First-principles data

According to RPBE//rev-vdW-DF2, the elementary step SiH2I2* → SiHI2* + H* on NbSi2(10-12) (Si termination) with N(CH3)2 pre-adsorbed at 3.9 per nm² (1.53 nm² of surface per periodic cell) (remark: not checked against measurements; an adsorbed state may be short-lived; it may split as it lands; the surface itself rearranges; a bond is so stretched that an adsorbate may be little more than its pieces; the layer rearranges into a higher form than its reference, and a lower one may exist) has a ΔE_rxn (species adsorbed separately) of 0.60 eV. At the DFT-HSE06 level, interstitial H next to interstitial O in cubic Y2O3 in Ia-3 (charge 0, spin 1/2, about C1 symmetry, nucleus: O with 1 O at 2.23 Å and 4 Y at 2.25 to 2.47 Å, part of the defect and with the most spin) (remark: this charge is never the stable one) shows a N_p↑ − N_p↓ in the atom's PAW sphere of 0.513 electrons.